Calculated properties

## PdNi2 [C2/c], +1.6% biaxial strain in the (010) plane
PBE results
density of electronic states g(E) within roughly 0.2 eV on either side of the Fermi level: 1.610 states/eV per atom
spin polarization ratio near the Fermi energy: -79.95 %
largest atomic spin magnetic moment: 0.763 μ_B

## Fe-Ir-Mn compound FeIrMn2 [No. 225], -0.5% uniaxial strain parallel to [001]
PBE results
density of electronic states g(E) within roughly 0.2 eV on either side of the Fermi level: 0.877 states/eV per atom
average Fermi velocity: 3.210 10⁵ m/s
spin polarization ratio near the Fermi energy: 81.23 %
largest atomic spin magnetic moment: 2.660 μ_B
E_strained − E_unstrained: 0.078 meV atom⁻¹
uniaxial stress (tension positive): -0.447 GPa

## Ta-In compound Ta2In3 [No. 83]
PW91 results
density of electronic states g(E) within roughly 0.2 eV on either side of the Fermi level: 0.567 states/eV per atom

## ordered Ge0.875Sn0.125 [No. 146]
GFN1-xTB (tight binding) results
density of electronic states g(E) within roughly 0.2 eV on either side of the Fermi level: 0.343 states/eV per atom